First-principles data

Task: estimate the r2SCAN+rVV10 result for rhombohedral MnGeTe<sub>3</sub> in #148.
Answer: ΔH<sub>f</sub> -0.3 eV per atom

Task: estimate the r2SCAN meta-GGA result for orthorhombic HfZrN in #31.
Answer: ΔH<sub>f</sub> -1.4 eV per atom

Task: estimate the r2SCAN meta-GGA result for Ag2GeO3 in P212121.
Answer: ΔH<sub>f</sub> -1.0 eV per atom

Task: estimate the r2SCAN+rVV10 result for yellow-phase rubidium tin iodide.
Answer: ΔH<sub>f</sub> -1.0 eV per atom

Q: What does r2SCAN+rVV10 give for Ga8As7N in F-43m?
A: The ΔH<sub>f</sub> is -0.3 eV per atom.

Task: estimate the HSE06 hybrid DFT result for tetragonal Ag<sub>2</sub>InBSe<sub>4</sub> in #82.
Answer: ΔH<sub>f</sub> -0.3 eV per atom

Q: What does r2SCAN meta-GGA give for trigonal In<sub>2</sub>Ga<sub>4</sub>O<sub>9</sub> in #165?
A: The ΔH<sub>f</sub> is -2.0 eV per atom.

Task: estimate the r2SCAN meta-GGA result for orthorhombic DyMg<sub>2</sub>In<sub>3</sub> in #65.
Answer: ΔH<sub>f</sub> -0.4 eV per atom